First-principles data

Within HSE06, the Ge-Au pair (Ge$_{\mathrm{Si}}$–Au$_{\mathrm{Si}}$) in diamond cubic Si (spin-polarized, total moment 3 μB at charge state 0 and 2 μB at charge state -1, not the lowest-energy structure but a metastable one at charge state -1) (remark: the spin is unsure; the pair isn't bound at some charges; such values missed their lab check) is found to have an emission width at 0 K (electron capture at charge 0) of 0.10 eV and an emission width at 0 K (hole capture at charge -1) of 0.11 eV.
Substitutional Nb on the Li site (Nb$_{\mathrm{Li}}$) in LiNbO3-type LiTaO$_{3}$ (at the chemical-potential limit giving the lowest formation energy, Δμ(Nb) = -0.27 eV, Δμ(Li) = -1.76 eV (elemental references)) was studied in r²SCAN with HSE06 band edges (remark: an unsure finite-size correction; not checked against measurements), where its formation energy with Fermi level at valence band top (charge +4) equals -14.87 eV and its formation energy with Fermi level in mid gap equals -3.99 eV.
Within DD-PBE0 + transition-state theory with r²SCAN prefactors, interstitial H in amorphous In-Ga-Zn oxide (In:Ga:Zn = 5:1:3) (mean over samples) (remark: a learned potential made the glass; the activation energy is too high, to judge by measurements) is found to have a log10 of the defect's diffusivity in cm²/s (at 100 °C, Fermi level at the conduction band minimum, with trapping at charge -1) of -19.1, a log10 of the defect's diffusivity in cm²/s (at 200 °C, Fermi level at the conduction band minimum, with trapping at charge -1) of -15.4 and a log10 of the defect's diffusivity in cm²/s (at 300 °C, Fermi level at the conduction band minimum, with trapping at charge -1) of -12.9.
Within r²SCAN with a full core hole, an O atom (neighbours Ga at 1.94 Å (which has 5 O), In at 2.08 Å (4 O), In at 2.19 Å (6 O); 3.5 Å from the defect) at an O vacancy (charge 0; the missing O was bonded to 2 In and 2 Ga; nearest metals Ga at 1.7 Å, In at 1.8 Å, In at 2.4 Å, Ga at 2.5 Å and In at 3.3 Å) in a-InGaZnO$_{4}$ at a low density of 5.53 g/cm³ (smeared by 1 eV, energy axis anchored to the peak position measured for ZnO) (remark: such values missed their lab check; a learned potential made the glass) is found to have an onset of the O K-edge absorption (where the cross-section reaches 0.25 Mb) of 531.47 eV, a centroid of the O K-edge absorption (over 528 to 548 eV) of 538.39 eV, a peak energy of the O K-edge absorption (1st of 3 peaks) of 534.0 eV, a peak energy of the O K-edge absorption (2nd of 3 peaks) of 539.3 eV and a peak energy of the O K-edge absorption (3rd of 3 peaks) of 546.2 eV.
Within rev-vdW-DF2, the reaction Ru(C$_{6}$H$_{6}$)(chd)* → Ru(cyclo[CCHCHCHCHCH])(chd)* + H* on Ru(0001) precovered with 3.8 CO per nm² (1.59 nm² cell, chd: 1,3-cyclohexadiene) (remark: this method missed its lab check on clean surfaces' barriers; an adsorbate's ring lies on the surface, and has nearly left its metal) is found to have a reverse activation barrier from the separately adsorbed products of 3.24 eV.
CH$_{2}$F$_{2}$(ads) on bare monoclinic-phase HfO$_{2}$($\bar{1}$11) (molecular adsorbate, areal density 0.76 nm⁻²) was studied in r²SCAN+rVV10 (remark: not checked against measurements), where its adsorption energy (negative if bound) equals -0.88 eV.
Substitutional Ca on the Al site (Ca$_{\mathrm{Al}}$) in ordered Ga$_{0.25}$Al$_{0.75}$P (P$\bar{4}$3m, No. 215) (atomically ordered alloy) was studied in DD-RSH-CAM, where its distance from the Ca atom to its nearest neighbour, P (charge +1) equals 2.70 Å, its displacement of the Ca atom from the lattice site (charge +1) equals 0.32 Å, its distance from the Ca atom to its nearest neighbour, P (charge 0) equals 2.67 Å, its displacement of the Ca atom from the lattice site (charge 0) equals 0.29 Å, its distance from the Ca atom to its nearest neighbour, P (charge -1) equals 2.67 Å and its displacement of the Ca atom from the lattice site (charge -1) equals 0.03 Å.
Within LDA on r²SCAN+rVV10 geometries, a zero-bias junction of FE ZrO$_{2}$(001) (Pca2_1) with Ti-terminated TiN(111) on both sides (8 cation planes thick, rock-salt TiN strained to fit the film, abrupt single-domain model, polarization counted from cubic fluorite, with 1 O added for each outermost cation at its top interface, polarized toward the top interface) (remark: not checked against measurements; a band edge is near the Fermi level in r2SCAN+rVV10, so carriers may spill into the film in the reference capacitor; electrons in the film probably pin an interface's barrier in the reference capacitor) is found to have a shift of the top interface's electron barrier from the stoichiometric interface's of 0.74 eV.
Within transition-state theory on HSE06-D3(BJ)//r²SCAN+rVV10, the reaction O-AlMeCl* + OH → O-AlCl(OH)* + Me (ligand's substitution by a radical; following O-H* + AlMe2Cl → O-AlMeCl* + CH4; the grafted Al is bonded to one O and one OH of the surface) on silanol-terminated SiO$_{2}$(101) in the α-cristobalite structure, α$_{OH}$ = 4.9 OH/nm² (single silanols only) (in-plane supercell area 1.63 nm²) (remark: not checked against measurements; a barrierless path may exist; the saddle may be that of another motion; the surface has already gained unpaired spins) is found to have a log10 of the rate constant of crossing the barrier in s⁻¹ (from the adsorbed state, 100 °C) of 7.8, a log10 of the rate constant of crossing the barrier in s⁻¹ (from the adsorbed state, 200 °C) of 8.5, a log10 of the rate constant of crossing the barrier in s⁻¹ (from the adsorbed state, 300 °C) of 8.9 and a log10 of the rate constant of crossing the barrier in s⁻¹ (from the adsorbed state, 400 °C) of 9.2.
Within DD-PBE0 on HSE06 geometries, the Ti-Ca pair (Ti$_{\mathrm{Zr}}$–Ca$_{\mathrm{Zr}}$) in monoclinic ZrO$_{2}$ (charge -1, spin 1/2, about C1 symmetry, nucleus: Zr with 7 O at 1.99 to 2.35 Å, 2.19 Å from the atom with the most spin) (remark: this charge is never the stable one) is found to have a quadrupole coupling eQVzz/h of ⁹¹Zr of -39.7 MHz and a net spin on the atom (in its Voronoi cell) of -0.015 electrons.
Within rev-vdW-DF2, the band of the rock of CH3 bonded to Si (mixed with the wag of SiH2 bonded to C and Si; 2 modes per cell) at the reacting site after the step SiH3CH3(g) → SiH2CH3* + H* (at the two atoms of one dimer (bare Si and bare Si)) on clean Si0.25Ge0.75(001)-2×1 (2.5 nm² cell) (remark: not checked against measurements; the product may have lower forms) is found to have an infrared intensity (per cell, field normal to the surface) of 87 km/mol.
An ordered monolayer of the carboxylic acid C7HF5O2 (R-COOH → RCOO* + H*, R = pentafluorophenyl, H* on a surface anion) on adsorbate-free rutile-type TiO$_{2}$(110) (2.09 molecules/nm², 2 per cell) was studied in rev-vdW-DF2 (remark: not checked against measurements; sensitive to the slab's thickness), where its reaction energy per molecule (from the uncoated surface and the gas, negative if favourable) equals -2.11 eV and its reaction energy per area (from the uncoated surface and the gas, negative if favourable) equals -4.4 eV/nm².
The etch step Br2(g) → Br (on a further Ge) + Br (on the site's own Ge), with the surface's Ge-Ge and Ge-Ge (the named bond) parted (the first reaction of Br2 near the Ge-Ge back bond of (*Ge)2GeF2; once the site has reacted with 1 F2) on Ge(111) whose top-layer Ge atoms each carry one F (1.25 nm² slab cell) was studied in RPBE//r²SCAN+rVV10 (remark: not checked against measurements; an adsorbed atom starts beneath the surface), where its adsorption energy before reaction (negative if bound) equals 0.26 eV and its reaction energy (from the separated reactants to the product) equals -0.33 eV.
the aqueous cleavage of the Si-Ge bond of SiF3-Ge(GeH3)3 (a cluster model of SiGe) by OH⁻ (3 further explicit waters, etchant at 1 mol/L, associative path) was studied in LC-ωPBE-D3(BJ)/SMD//B3LYP-D4 (remark: this method missed its lab check; in ωB97M-V/SMD it lies below a neighboring minimum, so is no barrier from that side), where its Gibbs energy of the fifth transition state relative to the separated reactants (H transfer, 25 °C) equals -33.9 kJ/mol.
the homogeneous gas reaction in which ZrHF$_{3}$ and AlH$_{3}$ swap ligands to yield ZrH$_{2}$F$_{2}$ and AlH$_{2}$F was studied in PW6B95-D3(BJ)//ωB97X-D3(BJ) (remark: not checked against measurements), where its reaction enthalpy at 298 K equals 44.3 kJ/mol.
Within HSE06 on r²SCAN geometries, an O atom (bonded to 2 In and 2 Zn at 1.93 to 2.24 Å) in amorphous mixed oxide of indium, gallium and zinc in the atomic proportions 5:1:6 (defect-free, melt-quenched sample 6) (remark: such values missed their lab check; a learned potential made the glass) is found to have a quadrupole coupling C_Q of ¹⁷O of -2.14 MHz.
The recoil ejection of H from the surface of initially clean Cu(111) with 1.5 H atoms added per nm² (single trajectory, topmost H bonded to 3 Cu atoms of the slab and given 2.719 eV of kinetic energy along the outward normal, 0.66 nm² supercell, T = 0 K) was studied in r²SCAN molecular dynamics, where its kinetic energy of the H along the normal (at 2.43 fs) equals 2.20 eV, its kinetic energy of the H along the normal (at 5.37 fs) equals 1.23 eV, its kinetic energy of the H along the normal (at 9.68 fs) equals 0.47 eV and its kinetic energy of the H along the normal (at 15.17 fs) equals 0.23 eV.
Within HISS, substitutional Pb on the Zn site (Pb$_{\mathrm{Zn}}$) in sphalerite (ZnS) (total magnetic moment 0 μB for q = +2 and 1 μB for q = +1) (remark: this method missed its lab check) is found to have a transition level above valence band (+2/+1) of 0.97 eV and a transition level below conduction band (+2/+1) of 2.96 eV.
A C atom (in CH3Ga; bonded to 3 H and Ga) of reacted GaMe3 (split into CH3Ga (on Pt) and 2 × CH3 (on Pt)) on clean (111) surface of platinum (adsorbed at an areal density of 0.94/nm²) was studied in RPBE ΔSCF on r²SCAN+rVV10 geometries (remark: its lab check passed, but had no case like this; other products may be lower), where its core-level C 1s binding energy (from the Fermi level, calibrated to one measured line) equals 283.69 eV.
Rh(CH$_{2}$CHCH$_{2}$) on Al/Rh-terminated RhAl(110) with 3.0 preadsorbed Cl atoms/nm² (slab cell with a surface area of 1.01 nm²) was studied in rev-vdW-DF2 (remark: this method missed its lab check on clean surfaces; the layer rearranges into a higher form than its reference, and a lower one may exist), where its formation energy (against Rh(s), CH4(g) and H2(g)) equals 2.95 eV and its change in adsorption energy from the clean surface (positive if weaker) equals 0.02 eV.
An Al interstitial defect (Al$_{\mathrm{i}}$) in β-Si$_{3}$N$_{4}$ (P6$_{3}$/m, No. 176) (in the q = +3 charge state) was studied in PBEsol (partly with r²SCAN force constants) + T-matrix (remark: not checked against measurements; the defect's scattering is probably a little low; a charged defect's resonance can depend on the cell's size; this method makes the pure crystal's conductivity far too high), where its lowest resonant phonon-scattering frequency (sharp or broad, from the scattering phase shifts) equals 4.0 THz.
Within DD-PBE0 on HSE06 geometries, a Ta interstitial defect (Ta$_{\mathrm{i}}$) in α-Al$_{2}$O$_{3}$ (charge +2, spin 1/2, about Ci symmetry, nucleus: Al with 6 O at 1.80 to 2.00 Å, 2.91 Å from the atom with the most spin, mean of 2 alike) (remark: this charge is never the stable one) is found to have a net spin on the atom (in its Voronoi cell) of 0.003 electrons.
Within PBE0-D3(BJ)//ωB97X-D3(BJ), the gas-phase dissociative ionization e⁻ + Co(EtCp)F → Co(EtCp) + F⁺ + 2 e⁻ (remark: not checked against measurements) is found to have a thermochemical threshold energy at 0 K of 22.78 eV.
Within TASK, near-interface P_In in an Al$_{2}$O$_{3}$/InP(001) stack with an In-terminated InP surface (8.6 Å into the InP from interface 2, the lower cation-terminated (001) face of InP against Al2O3, at a site bonded to 4 P) (remark: one site in one model; the same calculation in HSE06 missed its lab check) is found to have an effective correlation energy U (charge 0) of 0.94 eV.
interstitial O near the interface of amorphous Al2O3 on amorphous In3GaZn2O8 (1.5 Å into the amorphous Al2O3 from interface 2, bonded to 2 O at charge +2, bonded to 2 Al + 1 Ga at charge -2, Fermi level at the VBM of amorphous In3GaZn2O8, against O2 molecules) was studied in HISS (remark: one site in one model; the defect moves or rebonds away from this site; its depth differs with its charge; not checked against measurements), where its formation energy (charge -2) equals 4.52 eV.
A C atom (bonded to H and 2 C; one of 3 alike) of intact adsorbed pyridine on dimerized (100) surface of Si$_{0.5}$Ge$_{0.5}$ with (2×1) periodicity and one chlorine atom adsorbed on each dimer atom (adsorbed at an areal density of 0.82/nm²) was studied in r²SCAN on r²SCAN+rVV10 geometries (remark: one random arrangement of the alloy; a bond of the surface opens), where its Bader charge of C (ground state) equals 0.13 e and its range of the initial-state C 1s shifts over the like atoms (highest less lowest) equals 0.34 eV.
polar orthorhombic (Pca21) ZrO2 with Ho on 6.25% of the cation sites and compensating vacancies on 1.56% of the O sites (stress-free, one quasi-random Zr30Ho2O63 cell, uniform polarization reversal with oxygen crossing the cation planes, through Pbcm) was studied in r2SCAN (remark: the same calculation in r2SCAN+rVV10 missed its lab check; real films switch at far lower fields), where its intrinsic coercive field from the path's steepest slope (forward) equals 16.0 MV/cm and its intrinsic coercive field from the path's steepest slope (backward) equals 15.0 MV/cm.
The Zn-Li pair (Zn$_{\mathrm{Ga}}$–Li$_{\mathrm{Ga}}$) in monoclinic Ga$_{2}$O$_{3}$ (minimum-energy configuration at every charge state) was studied in HSE06 (remark: the supercell may bias an open shell's anisotropy; not checked against measurements), where its transition level above the valence band top at a hydrostatic volume change of -1.5% (0/-1) equals 1.614 eV, its transition level above the valence band top at a hydrostatic volume change of +1.5% (0/-1) equals 1.638 eV, its transition level above the valence band top at -2% biaxial strain in the (001) plane (0/-1) equals 1.510 eV, its transition level above the valence band top at +2% biaxial strain in the (001) plane (0/-1) equals 1.627 eV, its transition level above the valence band top at -1% strain under uniaxial stress along [100] (0/-1) equals 1.587 eV and its transition level above the valence band top at +1% strain under uniaxial stress along [100] (0/-1) equals 1.664 eV.
Within rev-vdW-DF2, the reaction iPr-amd* → CH3CH(CH3)NC(CH3)NC(CH3)CH3* + H* on Al/Cu-terminated θ-CuAl2(101) (iPr-amd: N,N'-diisopropylacetamidinate) (remark: not checked against measurements) is found to have a reaction energy (each species adsorbed separately) of 0.27 eV.
Within DD-PBE0 on HSE06 geometries, F on O's site next to a vacancy of O in ZrSiO4 (I41/amd) (charge -2, spin 1/2, about Cs symmetry, nucleus: Zr with 6 O at 2.11 to 2.33 Å and 1 F at 2.26 Å, 3.38 Å from the atom with the most spin) (remark: hardly checked against measurements for such a metal; much of the isotropic part may be the PAW potential's error; the isotropic part is numerically unsure by about 3 MHz; the orbital term is left out, and may be large; the isotropic part lacks core polarization) is found to have an isotropic ⁹¹Zr hyperfine coupling a of 11.2 MHz.
the reaction Ir(MeCp)(cod)* → Ir(cod)* + (MeCp)* on Ir(211) precovered with 1.1 (MeCp) per nm² (1.82 nm² cell, cod: 1,5-cyclooctadiene) was studied in harmonic transition-state theory on optB88-vdW//rev-vdW-DF2 (remark: the same calculation in rev-vdW-DF2 missed its lab check on clean surfaces' barriers; may be too fast, as any rise to the separated fragments isn't counted), where its log10 of the reaction probability per collision from the gas (300 °C, if the layer doesn't block it) equals 0.0.
Rh in place of one Si atom 3.3 Å below the Ni/Si-terminated NiSi(010) surface (axes b < a < c) was studied in BEEF-vdW on rescaled rev-vdW-DF2 geometries (remark: the same calculation in rev-vdW-DF2 missed its lab check on pure metals), where its substitution energy (Rh taken from solid Rh, Si returned to solid Si) equals 0.79 eV and its segregation energy (from the like site 5.0 Å deep, negative if this site is favored) equals -0.93 eV.